With r2SCAN+D3(BJ)-ATM, we obtain for an isolated sheet of In2Te3 (C2/m) (layer count 2) a cleavage energy of 0.2 J/m2.
With r2SCAN+D3(BJ), we obtain for an isolated sheet of ZrSnSe4 (P2/m) (layer count 2) a cleavage energy of 0.3 J/m2.
Calculations on an isolated sheet of Sb6SeTe8 (C2/m) (1-layer slab) with PET-OMat-S+D3(BJ) (machine-learned potential) yield a cleavage energy of 0.4 J/m2.
Calculations on an isolated sheet of Hf2ZrTi2S10 (C2/m) (layer count 2) with r2SCAN+D3(BJ) yield a cleavage energy of 0.4 J/m2.
With rVV10, we obtain for an isolated sheet of NbOBr2 (C2) (1-layer slab) a cleavage energy of 0.3 J/m2.
With r2SCAN+D3(BJ), we obtain for a sheet of ZrS2 (R-3m) (1 layer) a cleavage energy of 0.3 J/m2.
Calculations on a sheet of In2TeS (R3m) (2 layers) with r2SCAN+D3(BJ) yield a cleavage energy of 0.3 J/m2.
With HSE06+D3, we obtain for a sheet of Hf3S5Te (P31m) (2 layers) a cleavage energy of 0.2 J/m2.
Calculations on a sheet of CaPS3 (R-3) (3 layers) with HSE06+D3 yield a cleavage energy of 0.2 J/m2.
Calculations on a sheet of Zr3TiTe8 (R-3m) (1 layer) with r2SCAN+D3(BJ) yield a cleavage energy of 0.3 J/m2.
Calculations on a sheet of WMoS2Se2 (C2/m) (3 layers) with rVV10 yield a cleavage energy of 0.5 J/m2.
Calculations on a sheet of W3Mo2S5Se5 (Cm) (1 layer) with r2SCAN+D3(BJ) yield a cleavage energy of 0.5 J/m2.